First-principles data

When the interface between ScAs and AlSb (110) is calculated with r2SCAN with HSE06 band edges (remark: this method failed a lab check: a barrier's change between two contacts on one III–V crystal; this method failed a lab check: a barrier's change between two nitrides or other such compounds on Si or Ge), the Schottky barrier Φ_n is 1.23 eV and the Schottky barrier Φ_p is 0.34 eV.

We ran DFT (r2SCAN) on Pt/GaN junction, Pt(001) on GaN(0001), with Se_N at the interface (2D concentration of 1.42×10¹⁴ atoms per cm²) (remark: a lone dopant may differ; an idealized interface; this method failed its lab check on Si and Ge) and found that its substitutional impurity energy on the nitrogen site in the bulk region of GaN, referenced to the principal interface site is 2.23 eV, its E(N site, 6th atomic layer of GaN) − E(main interface site) is 1.62 eV, its energy with respect to the main interfacial site when substituting for nitrogen in the fourth atomic layer of GaN is 1.16 eV and its relative energy (N site in the 2nd atomic layer of GaN vs. main interface site) is 0.00 eV.

When the amorphous Si0.9Dy0.1O1.19N0.51/4H-SiC interface is calculated with DFT (r2SCAN) (remark: a learned potential made the glass), the density of the dielectric is 2.982 g/cm³ and the optical permittivity of the dielectric is 2.707.

When RbHoO2 (0001) contacted by Mo2C (101) is calculated with r2SCAN+rVV10 with HSE06 band edges (remark: this method failed a lab check: a barrier's change between two metals on one substrate; 4f levels left out), the Schottky barrier Φ_n is 4.33 eV and the Schottky barrier Φ_p is 0.74 eV.

When the AlSb/Al0.8125Ga0.1875Sb interface on a (001) InAs substrate is calculated with HSE06 + SOC, the conduction band offset (second layer relative to the first layer) is 0.003 eV, the valence band offset (first layer relative to the second layer) is -0.088 eV, the calculated E_g(first layer) is 1.419 eV and the calculated E_g(second layer) is 1.335 eV.

We ran r2SCAN+rVV10 on MgV2O6 (001)/Si (110) and found that its interfacial work of separation is 0.80 J m⁻², its shortest distance across the interface is 1.73 Å and its interface dipole Δ is -0.24 eV.

We ran r2SCAN+rVV10 on VH2 (111)/hexagonal ZnS (0001)A and found that its shortest distance across the interface is 2.21 Å and its interface dipole Δ is -0.40 eV.

We ran r2SCAN+rVV10 with HSE06 band edges on LaOCl (001) grown on Ge2As2Te5 (0001) and found that its valence band offset (film relative to the substrate) is -3.21 eV and its conduction band offset (film relative to the substrate) is 1.94 eV.

We ran DFT (r2SCAN) on the interface between Cr3Ge and InAs (100) and found that its energy per unit interface area is 1.41 J m⁻².

When the interface between Ni2Si and Si (110), with Al segregated at the interface is calculated with r2SCAN with HSE06 band edges (remark: this method failed its lab check), the Schottky barrier Φ_n is 0.41 eV and the Schottky barrier Φ_p is 0.70 eV.

We ran r2SCAN+rVV10 on BeO (11-20)/VN (100) (remark: an idealized interface; this method failed its lab check) and found that its inverse interfacial capacitance density at fixed ionic positions is 3.4 m²/F and its ΔEOT (frozen ions) is 1.2 Å.

We ran r2SCAN+rVV10 on PdAs2 (111)/WS2 (0001) and found that its shortest distance across the interface is 2.28 Å and its interface dipole Δ is 0.15 eV.

When MgNb on amorphous Al2O3 is calculated with DFT (r2SCAN) (remark: a learned potential made the glass; this method failed a lab check: effective work function on HfO₂), the effective workfunction Φ_eff is 3.359 eV.

We ran DFT (r2SCAN) on Mg on Ge(111) and found that its energy per unit interface area is 0.15 J m⁻².

We ran r2SCAN+rVV10 on MgAg (110)/orthorhombic BaTiO3 (010) and found that its shortest distance across the interface is 1.97 Å and its interface dipole Δ is 0.58 eV.

We ran r2SCAN+rVV10 on Pm-3m TiRe(111) on Fm-3m CoSi2(111) and found that its interfacial work of separation is 4.77 J m⁻², its shortest distance across the interface is 2.41 Å and its Φ(film) − Φ(substrate) is -0.81 eV.

We ran r2SCAN+rVV10 on GaP (110)/ZnGeAs2 (110) and found that its interfacial work of separation is 1.83 J m⁻², its minimum film–substrate interatomic distance is 2.33 Å and its interface dipole Δ is 0.06 eV.

When ZnGeP2 (110)/CeO2 (110) is calculated with r2SCAN+rVV10, the interfacial work of separation is 1.40 J m⁻², the shortest distance across the interface is 1.82 Å and the interface dipole Δ is 2.19 eV.

We ran HSE06 + SOC on the In0.4375Ga0.5625P/In0.3125Al0.6875P interface on a (001) Al0.25Ga0.75As substrate and found that its conduction band offset (second layer relative to the first layer) is -0.180 eV, its valence band offset (first layer relative to the second layer) is 0.314 eV, its calculated E_g(first layer) is 1.945 eV and its calculated E_g(second layer) is 2.079 eV.

When P63/mmc Ta2GaC(0001) on F-43m CdS(111)A is calculated with r2SCAN+rVV10 (remark: this method failed a lab check: work of separation), the interfacial work of separation is 3.09 J m⁻².

When CrRh on amorphous HfO2 is calculated with r2SCAN with HSE06 band edges (remark: a learned potential made the glass; doubtful), the Schottky barrier Φ_p is 3.531 eV.

We ran r2SCAN+rVV10 on the interface between RuAl (110) and Al2O3 (11−20) (corundum type) (remark: this method failed a lab check: a work of adhesion's change between two substrates) and found that its interfacial work of separation is 1.46 J m⁻², its adhesion work (no more than twice the surface energy of the metal) is 1.46 J m⁻² and its wetting angle is 117 degrees.

We ran r2SCAN+rVV10 on Mo5Si3 (101)/ZnPdF6 (01-12) and found that its shortest distance across the interface is 1.64 Å and its interface dipole Δ is -3.34 eV.

We ran HSE06 + SOC on CdS0.3125Se0.6875/Al0.875Ga0.125Sb on Al0.875Ga0.125Sb(110) (remark: this method failed a lab check: barrier for electrons) and found that its conduction band offset (second layer relative to the first layer) is 1.344 eV.

When BaMg2Sb2 (10-11)/BeO (11-20) is calculated with r2SCAN+rVV10, the interfacial work of separation is 0.35 J m⁻², the shortest distance across the interface is 2.25 Å and the interface dipole Δ is 0.41 eV.

We ran DFT (r2SCAN) on ZrOs2 on SiGe(110) and found that its energy per unit interface area is 0.33 J m⁻².

When CuAu(101) on SrMoO4(112) (scheelite structure) is calculated with r2SCAN+rVV10 (remark: this method failed a lab check: a work of adhesion's change between two substrates), the interfacial work of separation is 0.67 J m⁻², the adhesion work (no more than twice the surface energy of the metal) is 0.67 J m⁻² and the wetting angle is 121 degrees.

When P-3m1 MgI2(0001) on R-3m BaGeF6(11-20) is calculated with r2SCAN+rVV10, the interfacial work of separation is 0.17 J m⁻², the shortest distance across the interface is 3.15 Å and the interface dipole Δ is -0.14 eV.

When the interface between CrSi and c-BN (110) is calculated with DFT (r2SCAN), the energy per unit interface area is 4.01 J m⁻².

We ran r2SCAN+rVV10 on FeSn2 (101)/MoSi2 (101) and found that its interfacial work of separation is 2.13 J m⁻², its shortest distance across the interface is 2.29 Å and its Φ(film) − Φ(substrate) is -0.82 eV.

When V3S (101)/InNbO4 (010) is calculated with r2SCAN+rVV10, the shortest distance across the interface is 1.93 Å and the interface dipole Δ is 0.16 eV.

We ran r2SCAN with HSE06 band edges on the interface between Sc3RuC4 and Si (110) (remark: this method failed its lab check) and found that its Schottky barrier Φ_n is 0.54 eV and its Schottky barrier Φ_p is 0.58 eV.